crystal, symmetry, system, theory, remark, result, measured
Pt3AlLa2, R-3m, -, PBEsol, -, density of electronic states g(E) within roughly 0.4 eV on either side of the Fermi level 0.624 states/eV per atom; ΔH_mix relative to LaAl2 (Fd-3m) and LaPt2 (Fd-3m) -119.2 meV per atom, -
SiO2, P1, "Ag_Si (site 4 of 4), 1 out of 8", MS2, -, computed largest energy gap near the Fermi level 3.909 eV; computed energy gap between occupied and unoccupied states 1.014 eV, undoped SiO2 (phase not stated): band gap 9.0 eV (300 K)
ordered Ta0.5Nb0.5N, Cmc2_1, "Ti_Ta, 1 out of 8", r2SCAN, -, length of lattice vector a 5.738 Å; length of lattice vector b 5.883 Å; unit-cell parameter c 5.097 Å; average bond length at the dopant site (6 nearest neighbors) 2.226 Å; change in average atomic volume -0.576 %, -
(110)-oriented zinc-blende InSb surface, -, 6.9 Å slab, LDA, -, ionization potential 4.69 eV, "ionisation energy 4.77 eV (single crystal, (110) face, photoelectric threshold)"
(111)-oriented face-centered cubic Ni surface, -, 18.0 Å slab, PBE, -, work function 5.09 eV, "work function 5.22 eV (fcc, single crystal, (111) face, thermionic emission)"
GaZrH3, Cmcm, -, LDA, doubtful: the cell's symmetry or starting geometry may have kept it from a lower structure, density of electronic states g(E) within roughly 0.2 eV on either side of the Fermi level 0.230 states/eV per atom, -
1T-PtSe2, P-3m1, "sheet, 3 layers", LDA+SOC, doubtful, density of electronic states g(E) within roughly 0.2 eV on either side of the Fermi level 0.202 states/eV per atom, -
GaAlInAs3, C222_1, -, HSE03, doubtful: it includes the strain energy of another functional's geometry, ΔH_mix relative to InGa2As3 (I-4m2) and InAl2As3 (I-4m2) 1.63 meV per atom, -
Bi2PbTe4, R3m, "2D sheet, 1-layer slab", r2SCAN, -, computed band gap 0.19 eV, bulk Bi2PbTe4 (phase not stated): band gap 0.2 eV (approximate)
CSi3, P3m1, "(11-20) surface, 10.1 Å film", LDA, -, density of electronic states g(E) within roughly 0.2 eV on either side of the Fermi level 0.138 states/eV per atom, -
GeSi2O6, C2, "vanadium at the Ge position, 1 out of 4", PBEsol, -, total magnetic moment per cell 1 μB; max. atomic spin moment ms 0.901 μB, -
(010)-oriented α-PbO2-type SnO2 surface, Pbcn, 11.7 Å slab, rigid-ion Morse (force field), -, surface energy σ 1.94 J/m2, -